Computed values

At the DFT-HSE06 level, N on O's site next to interstitial H in monoclinic ZrO2 (P21/c) (charge +1, spin 1/2, on the O site with 3 Zr at a mean 2.09 Å, about C1 symmetry, nucleus: Zr with 6 O at 2.05 to 2.23 Å and 1 N at 2.37 Å, 2.37 Å from the atom with the most spin) (remark: this charge is never the stable one; the isotropic part is numerically unsure by about 3 MHz; the isotropic part lacks core polarization) shows a ⁹¹Zr hyperfine interaction tensor eigenvalue closest to zero of -1.29 MHz, an intermediate-magnitude principal value of the ⁹¹Zr hyperfine tensor of -1.60 MHz and a ⁹¹Zr principal hyperfine coupling constant of largest magnitude of -14.3 MHz. According to DFT-HSE06, a vacant Hf site neighboring a vacant O site in hafnium zirconate (Pc, no. 7) (polar orthorhombic phase, Hf and Zr in alternate (001) planes, charge -3, spin 1/2, on the O site with 2 Hf and 1 Zr at a mean 2.11 Å, about C1 symmetry, nucleus: Zr with 7 O at 2.04 to 2.28 Å, 3.55 Å from the atom with the most spin) (remark: hardly checked against measurements for such a metal; much of the isotropic part may be the PAW potential's error; the isotropic part is numerically unsure by about 3 MHz; the orbital term is left out, and may be large; the isotropic part lacks core polarization) has a ⁹¹Zr hyperfine interaction tensor eigenvalue closest to zero of -15.0 MHz, an intermediate-magnitude principal value of the ⁹¹Zr hyperfine tensor of -16.6 MHz and a ⁹¹Zr principal hyperfine coupling constant of largest magnitude of -17.9 MHz.